We ran DFT-r2SCAN on xenotime holmium phosphate and found that its number of electrons in occupied 5d states per Ho atom is 1.2, its normalized first moment of the occupied Ho 5d projected density of states about the VBM is -3.42 eV, its number of electrons in occupied 3p states per P atom is 1.0, its normalized first moment of the occupied P 3p projected density of states about the VBM is -5.06 eV, its number of electrons in occupied 2p states per O atom is 5.0 and its normalized first moment of the occupied O 2p projected density of states about the VBM is -2.62 eV.
When C15H10ClNO2 [P-1] is calculated with r2SCAN+rVV10, the number of electrons in occupied 2p states per C atom is 2.7, the normalized first moment of the occupied C 2p projected density of states about the VBM is -4.86 eV, the number of electrons in occupied 1s states per H atom is 0.7, the normalized first moment of the occupied H 1s projected density of states about the VBM is -5.60 eV, the number of electrons in occupied 2p states per O atom is 4.6 and the normalized first moment of the occupied O 2p projected density of states about the VBM is -3.81 eV.
When intermetallic HfZnAl [Imma] is calculated with DFT-r2SCAN, the number of electrons in occupied 5d states per Hf atom is 3.3, the mean energy of the filled hafnium 5d states measured from the Fermi level is -1.71 eV, the number of electrons in occupied 3d states per Zn atom is 9.9, the mean energy of the filled zinc 3d states measured from the Fermi level is -7.54 eV, the number of electrons in occupied 3p states per Al atom is 2.8 and the mean energy of the filled aluminum 3p states measured from the Fermi level is -3.49 eV.
We ran r2SCAN+rVV10 on C2H14N2O6P2 [P21/c] and found that its number of electrons in occupied 2p states per O atom is 5.0, its normalized first moment of the occupied O 2p projected density of states about the VBM is -2.30 eV, its number of electrons in occupied 2p states per N atom is 3.9 and its normalized first moment of the occupied N 2p projected density of states about the VBM is -6.28 eV.
We ran DFT-r2SCAN on CaCo$_{2}$Ge$_{2}$ (calcium cobalt germanide) [P4/nmm] and found that its number of electrons in occupied 3d states per Co atom is 8.0, its mean energy of the filled cobalt 3d states measured from the Fermi level is -1.76 eV, its number of electrons in occupied 4s states per Ge atom is 1.5, its mean energy of the filled germanium 4s states measured from the Fermi level is -9.00 eV, its number of electrons in occupied 4p states per Ge atom is 3.2 and its mean energy of the filled germanium 4p states measured from the Fermi level is -3.32 eV.
We ran r2SCAN+rVV10 on C$_{12}$H$_{8}$Br$_{2}$N$_{4}$Ni [Fdd2] and found that its number of electrons in occupied 3d states per Ni atom is 8.4, its normalized first moment of the occupied Ni 3d projected density of states about the VBM is -1.93 eV, its number of electrons in occupied 2p states per C atom is 2.6, its normalized first moment of the occupied C 2p projected density of states about the VBM is -5.75 eV, its number of electrons in occupied 2p states per N atom is 3.4 and its normalized first moment of the occupied N 2p projected density of states about the VBM is -4.37 eV.
When Ba$_{8}$AsN$_{2}$ [C2/m] is calculated with r2SCAN+rVV10, the number of electrons in occupied 2p states per N atom is 4.7 and the mean energy of the filled nitrogen 2p states measured from the Fermi level is -2.07 eV.
When C$_{3}$H$_{4}$N$_{4}$O [P2$_{1}$/c] is calculated with r2SCAN+rVV10, the number of electrons in occupied 2p states per N atom is 3.7 and the normalized first moment of the occupied N 2p projected density of states about the VBM is -4.11 eV.
When Zn$_{2}$Si$_{2}$SbAs$_{3}$ [C2] is calculated with DFT-r2SCAN, the number of electrons in occupied 3d states per Zn atom is 10, the normalized first moment of the occupied Zn 3d projected density of states about the VBM is -7.11 eV, the number of electrons in occupied 3p states per Si atom is 2.5, the number of electrons in occupied 5s states per Sb atom is 1.6, the normalized first moment of the occupied Sb 5s projected density of states about the VBM is -9.32 eV and the number of electrons in occupied 5p states per Sb atom is 3.8.
We ran DFT-r2SCAN on Sr2InSnO6 [P21/c] and found that its number of electrons in occupied 5s states per In atom is 0.5, its mean energy of the filled indium 5s states measured from the Fermi level is -5.05 eV, its number of electrons in occupied 5p states per In atom is 0.7, its mean energy of the filled indium 5p states measured from the Fermi level is -2.76 eV, its number of electrons in occupied 5s states per Sn atom is 0.6 and its mean energy of the filled tin 5s states measured from the Fermi level is -5.92 eV.
When PdCs$_{2}$ICl$_{3}$ [Amm2] is calculated with r2SCAN+rVV10, the number of electrons in occupied 5p states per Cs atom is 6.0, the normalized first moment of the occupied Cs 5p projected density of states about the VBM is -7.06 eV, the number of electrons in occupied 4d states per Pd atom is 8.9, the normalized first moment of the occupied Pd 4d projected density of states about the VBM is -1.62 eV, the number of electrons in occupied 5p states per I atom is 5.4 and the normalized first moment of the occupied I 5p projected density of states about the VBM is -1.21 eV.
When intermetallic MgZr$_{3}$Cu$_{4}$ [I4/mmm] is calculated with DFT-r2SCAN, the number of electrons in occupied 4d states per Zr atom is 3.4, the mean energy of the filled zirconium 4d states measured from the Fermi level is -1.95 eV, the number of electrons in occupied 3d states per Cu atom is 9.7 and the mean energy of the filled copper 3d states measured from the Fermi level is -3.30 eV.
When intermetallic Ru$_{5}$AuGa$_{6}$ [Immm] is calculated with DFT-r2SCAN, the number of electrons in occupied 4d states per Ru atom is 7.5, the mean energy of the filled ruthenium 4d states measured from the Fermi level is -2.10 eV, the number of electrons in occupied 5d states per Au atom is 9.5, the mean energy of the filled gold 5d states measured from the Fermi level is -5.63 eV, the number of electrons in occupied 4s states per Ga atom is 1.0 and the mean energy of the filled gallium 4s states measured from the Fermi level is -7.62 eV.
We ran r2SCAN+rVV10 on Mo$_{2}$WTe$_{4}$S$_{2}$ [P3m1] and found that its number of electrons in occupied 5p states per Te atom is 4.0, its mean energy of the filled tellurium 5p states measured from the Fermi level is -3.18 eV, its number of electrons in occupied 3p states per S atom is 4.4 and its mean energy of the filled sulfur 3p states measured from the Fermi level is -4.50 eV.
We ran r2SCAN+rVV10 on Rb$_{2}$NaLuCl$_{6}$ (rubidium sodium lutetium chloride) [Fm$\bar{3}$m] and found that its number of electrons in occupied 4p states per Rb atom is 6.0, its normalized first moment of the occupied Rb 4p projected density of states about the VBM is -8.67 eV, its number of electrons in occupied 5d states per Lu atom is 1.8, its number of electrons in occupied 4f states per Lu atom is 14, its normalized first moment of the occupied Lu 4f projected density of states about the VBM is -2.34 eV and its number of electrons in occupied 3p states per Cl atom is 5.6.
When intermetallic Nb$_{6}$NiGa$_{2}$ [P$\bar{6}$2m] is calculated with DFT-r2SCAN, the number of electrons in occupied 4p states per Ga atom is 2.3 and the mean energy of the filled gallium 4p states measured from the Fermi level is -2.51 eV.
We ran DFT-r2SCAN on La2IrGa2 [C2/m] and found that its number of electrons in occupied 5d states per La atom is 2.1, its mean energy of the filled lanthanum 5d states measured from the Fermi level is -2.23 eV, its number of electrons in occupied 4f states per La atom is 0.2, its mean energy of the filled lanthanum 4f states measured from the Fermi level is -1.65 eV, its number of electrons in occupied 5d states per Ir atom is 8.0 and its mean energy of the filled iridium 5d states measured from the Fermi level is -2.68 eV.
We ran DFT-r2SCAN on AgGa8 [I4/mmm] and found that its number of electrons in occupied 4d states per Ag atom is 9.7, its mean energy of the filled silver 4d states measured from the Fermi level is -5.40 eV, its number of electrons in occupied 4s states per Ga atom is 1.2, its mean energy of the filled gallium 4s states measured from the Fermi level is -5.28 eV, its number of electrons in occupied 4p states per Ga atom is 1.8 and its mean energy of the filled gallium 4p states measured from the Fermi level is -4.44 eV.
When Tl$_{2}$PbCeS$_{4}$ (thallium lead cerium sulfide) [P2/m] is calculated with r2SCAN+rVV10, the number of electrons in occupied 6s states per Tl atom is 1.9, the normalized first moment of the occupied Tl 6s projected density of states about the VBM is -4.54 eV, the number of electrons in occupied 6p states per Tl atom is 0.9, the number of electrons in occupied 6s states per Pb atom is 1.9, the normalized first moment of the occupied Pb 6s projected density of states about the VBM is -6.79 eV and the number of electrons in occupied 6p states per Pb atom is 1.5.
When CaNi$_{4}$B$_{4}$ (calcium nickel boride) [P4$_{2}$/n] is calculated with DFT-r2SCAN, the number of electrons in occupied 3d states per Ni atom is 8.7, the mean energy of the filled nickel 3d states measured from the Fermi level is -2.85 eV, the number of electrons in occupied 2p states per B atom is 2.8 and the mean energy of the filled boron 2p states measured from the Fermi level is -4.51 eV.
When Ca2RuPtSn4 [Amm2] is calculated with DFT-r2SCAN, the number of electrons in occupied 4d states per Ru atom is 7.7, the mean energy of the filled ruthenium 4d states measured from the Fermi level is -1.90 eV, the number of electrons in occupied 5d states per Pt atom is 9.1, the mean energy of the filled platinum 5d states measured from the Fermi level is -3.76 eV, the number of electrons in occupied 5s states per Sn atom is 1.5 and the mean energy of the filled tin 5s states measured from the Fermi level is -7.67 eV.
When C7H4ClFO [P21/c] is calculated with r2SCAN+rVV10, the number of electrons in occupied 2p states per C atom is 2.7, the normalized first moment of the occupied C 2p projected density of states about the VBM is -4.52 eV, the number of electrons in occupied 1s states per H atom is 0.7, the normalized first moment of the occupied H 1s projected density of states about the VBM is -5.36 eV, the number of electrons in occupied 2p states per O atom is 4.5 and the normalized first moment of the occupied O 2p projected density of states about the VBM is -3.63 eV.
We ran DFT-r2SCAN on MnLi$_{2}$GeSe$_{4}$ [Pc] and found that its number of electrons in occupied 3d states per Mn atom is 5.3, its normalized first moment of the occupied Mn 3d projected density of states about the VBM is -2.39 eV, its number of electrons in occupied 4s states per Ge atom is 1.3, its normalized first moment of the occupied Ge 4s projected density of states about the VBM is -9.34 eV, its number of electrons in occupied 4p states per Ge atom is 2.2 and its number of electrons in occupied 4p states per Se atom is 4.8.
When intermetallic Y$_{2}$Au$_{4}$GaAl$_{3}$ [P$\bar{4}$m2] is calculated with DFT-r2SCAN, the number of electrons in occupied 4p states per Ga atom is 2.5, the mean energy of the filled gallium 4p states measured from the Fermi level is -3.52 eV, the number of electrons in occupied 3p states per Al atom is 2.4 and the mean energy of the filled aluminum 3p states measured from the Fermi level is -3.39 eV.